DFT results

Calculations on ZnSiO₃ (No. 72) with DFT-LDA (remark: doubtful: it includes the strain energy of another functional's geometry) yield an E_f of -2.52 eV per atom. Measurements on ZnSiO3 (phase not stated) find a formation enthalpy of -1262 kJ/mol, or -2.616 eV/atom.